La2IrZn3 (Cm) / DFT (r2SCAN) / electrons per atom (filled shells, La 5d): 2.6 / band centre from the Fermi level (filled shells, La 5d): -2.24 eV / electrons per atom (filled shells, La 4f): 0.2 / band centre from the Fermi level (filled shells, La 4f): -1.53 eV / electrons per atom (filled shells, Ir 5d): 8.2 / band centre from the Fermi level (filled shells, Ir 5d): -2.31 eV
MnS6ScY2 (P21/c, #14) / DFT (r2SCAN) / elastic constant (C44): 50.6 GPa / elastic constant (C55): 21.3 GPa / elastic constant (C66): 44.9 GPa / elastic constant (C15): 5.8 GPa / elastic constant (C25): 3.1 GPa / elastic constant (C35): 0.0 GPa
MgSn2Sr (P4/mmm, #123) / DFT (r2SCAN) / states at the Fermi level per eV per atom of its element (Sr 4d): 0.38 / states at the Fermi level per eV per atom of its element (Sn 5s): 0.045 / states at the Fermi level per eV per atom of its element (Sn 5p): 0.42
Ti3Ag2 (I4/mmm) / DFT (r2SCAN) / log moment slope with log volume: 1.45 / hydrostatic bulk modulus: 117 GPa
CsI6PuY (P312, #149) / r²SCAN+U / electrons per atom (filled shells, I 5p): 5.4 / band centre from the valence band top (filled shells, I 5p): -3.99 eV
AlInSc3 (Cmcm, #63) / DFT (r2SCAN) / electrons per atom (filled shells, Sc 3d): 1.9 / band centre from the Fermi level (filled shells, Sc 3d): -1.26 eV / electrons per atom (filled shells, In 5s): 1.2 / band centre from the Fermi level (filled shells, In 5s): -6.08 eV / electrons per atom (filled shells, In 5p): 2.5 / band centre from the Fermi level (filled shells, In 5p): -2.59 eV
HSiTe (C2/m, #12) / r²SCAN+rVV10 / band centre from the valence band top (filled shells, Te 5p): -2.18 eV
Mn3Sn (Fm-3m, #225) / DFT (r2SCAN) / interband ε2 (3 eV): 12 / interband ε2 (5 eV): 11
Er3InN (Pm-3m, #221) / DFT (r2SCAN) / interband ε2 (3 eV): 16 / interband ε2 (5 eV): 8.4
Rb2BaOs2O7 (I4/mmm) / DFT (r2SCAN) / mean spins with what they induce (Os): 2.38 μB
C2H10CrN2O4 (P212121) / r²SCAN+U+rVV10 / field gradient Vzz (Cr): 1.54 ×10²¹ V/m² / field gradient's asymmetry (Cr): 0.73 / quadrupole coupling size (Cr): 5.57 MHz / highest NQR line (Cr): 3.02 MHz
Ti2AsN (R3m) / DFT (r2SCAN) / permittivity at 633 nm (ε1): 2.8 / permittivity at 633 nm (ε2): 21